Simulation summary

According to LDA, a nanosheet of 1T-tantalum disulfide in P-3m1, trigonal (number of layers: 1) has a D(E) averaged from about 0.2 eV below to about 0.2 eV above E_F of 0.505 states/eV per atom. At the rev-vdW-DF2 level, the (100) surface of Ti2W3 intermetallic in C2/m, monoclinic (film 6.4 angstroms in thickness) shows a D(E) averaged from about 0.2 eV below to about 0.2 eV above E_F of 1.249 states/eV per atom. At the PBE level, the (010) surface of Ag2CuSn intermetallic in P21/m, monoclinic (film 4.5 angstroms in thickness) shows a D(E) averaged from about 0.2 eV below to about 0.2 eV above E_F of 0.432 states/eV per atom. According to PBEsol, the (10-10) surface of silicon carbide (SiC) in P63/mmc, hexagonal (film 5.0 angstroms in thickness) has a D(E) averaged from about 0.2 eV below to about 0.2 eV above E_F of 0.174 states/eV per atom.